(1 1 1) L12 Cu<sub>3</sub>Pd surface, d<sub>slab</sub> = 6.4 Å
functional: DFT (LDA)
work function: 5.3 eV

(0 0 1) intermetallic CoCu<sub>3</sub> surface [#15], d<sub>slab</sub> = 5.3 Å
functional: DFT (PBEsol)
work function: 4.8 eV

(0 0 1) NaCl-type ScSb surface, d<sub>slab</sub> = 11.8 Å
functional: DFT (PBE)
work function: 4.3 eV

Sb<sub>2</sub>Te<sub>3</sub>, bromine on the tellurium site (6-fold site) in a sheet, 4.76% Br substitution
functional: PW91
work function: 3.9 eV

(1 0 0) rutile IrO<sub>2</sub> surface, d<sub>slab</sub> = 11.3 Å
functional: r2SCAN+rVV10
work function: 6.2 eV

(1 1 0) intermetallic HfTi<sub>3</sub> surface [#123], d<sub>slab</sub> = 8.5 Å
functional: DFT (LDA)
work function: 3.5 eV

ZrS [P4/nmm], (110) surface, 7.7 Å film
functional: DFT (PBE)
work function: 3.0 eV

Ni<sub>2</sub>PClBr<sub>2</sub> [#25], ultrathin sheet, 2-layer stack
functional: PBE+D3(BJ)
remark: doubtful
work function: 5.6 eV

PdTe (palladium telluride), (11-20) thin film, roughly 10 angstroms thick
functional: DFT (LDA)
work function: 5.1 eV

Fe<sub>2</sub>STe, ultrathin sheet
functional: DFT (r2SCAN)
remark: doubtful
work function: 4.9 eV

NbWMo [P3m1], (11-20) surface, 4.5 Å film
functional: DFT (r2SCAN)
work function: 4.4 eV

4H-Ag [P63/mmc], (0001) surface, 4.8 Å film
functional: RPBE
work function: 4.4 eV
experiment: Ag (Fm-3m): work function 4.74 eV

HfTiSi<sub>4</sub> (hafnium titanium silicide) [#22], (1 1 0)-oriented surface, d<sub>slab</sub> = 4.3 Å
functional: PW91
work function: 3.7 eV

AuIn4 [Ccce], (110) surface, 8.5 Å film
functional: DFT (PBEsol)
work function: 4.0 eV

(0 0 1) intermetallic InBi surface [#129], d<sub>slab</sub> = 9.8 Å
functional: DFT (PBE)
work function: 4.4 eV

CrMnAs<sub>2</sub> (chromium manganese arsenide), (010) thin film, ~12 Å thick, indexed on the ordered crystal's axes, outermost Cr replaced by V
functional: revPBE
work function: 3.0 eV

HfSnO<sub>4</sub> (hafnium tin oxide) [#65], (0 1 0)-oriented surface, d<sub>slab</sub> = 3.4 Å
functional: DFT (PBEsol)
work function: 5.9 eV

(1 0 0) famatinite-type Cu<sub>3</sub>SbSe<sub>4</sub> surface, d<sub>slab</sub> = 5.7 Å
functional: DFT (r2SCAN)
work function: 5.2 eV

(1 1 0) IrRuGeSi surface [#99], d<sub>slab</sub> = 8.2 Å
functional: AM05
work function: 4.9 eV

Hf<sub>4</sub>ZrN<sub>5</sub> (hafnium zirconium nitride) [#71], (0 1 0)-oriented surface, d<sub>slab</sub> = 4.5 Å
functional: DFT (PBEsol)
work function: 2.8 eV

(0 1 0) TiGeSi surface [#43], d<sub>slab</sub> = 8.6 Å
functional: vdW-DF-cx
work function: 4.0 eV

TiHf<sub>2</sub>Se<sub>3</sub>Te<sub>3</sub> [#8], ultrathin sheet, thickness 1 layer
functional: vdW-DF-C09
work function: 5.0 eV

YNi<sub>2</sub>P<sub>2</sub> (yttrium nickel phosphide) [#139], (1 0 0)-oriented surface, d<sub>slab</sub> = 3.8 Å
functional: DFT (PBEsol)
work function: 4.0 eV

intermetallic TiZr, (100) thin film, thickness ≈ 8 Å, indexed as {11-20} in the underlying hexagonal cell
functional: DFT (LDA)
work function: 3.4 eV

(0 1 0) intermetallic Ca<sub>2</sub>GaSn surface [#38], d<sub>slab</sub> = 4.5 Å
functional: DFT (PBE)
work function: 2.1 eV

niccolite (NiAs), (11-20)-oriented surface, d<sub>slab</sub> = 5.5 Å
functional: DFT (PBE)
work function: 4.8 eV

L12 TiZn3 [Pm-3m], (111) surface, 4.5 Å film
functional: DFT (PBE)
work function: 4.4 eV

(11-20) CSi<sub>3</sub> surface [#156], d<sub>slab</sub> = 8.5 Å
functional: DFT (LDA)
work function: 4.9 eV

(1 0 0) FeB-type TiSi surface, d<sub>slab</sub> = 12.9 Å
functional: DFT (PBEsol)
work function: 3.0 eV

Pd2InAs [Pmn21], (100) surface, 3.5 Å film
functional: DFT (LDA)
work function: 4.5 eV

MnFeCl<sub>4</sub> (manganese iron chloride) [#12], ultrathin sheet, thickness 1 layer
functional: rVV10
work function: 5.8 eV

(0 1 0) intermetallic W<sub>3</sub>Re surface [#71], d<sub>slab</sub> = 4.4 Å
functional: DFT (r2SCAN)
work function: 4.6 eV